With PBEsol on HSE06 geometries, we obtain for Hfᵢ in diamond cubic elemental silicon in Fd3̄m, no. 227 (charge +2, spin 1, about C3v symmetry, nucleus: Si with 4 Si at 2.35 to 2.52 Å and 1 Hf at 2.78 Å, 2.78 Å from the atom with the most spin, mean of 3 alike) (remark: the ground state is unsure; the isotropic part lacks core polarization) an isotropic hyperfine constant a(²⁹Si) of 1.21 MHz and a silicon-29 dipolar hyperfine coupling constant (A∥ − A_iso)/2 of -1.75 MHz.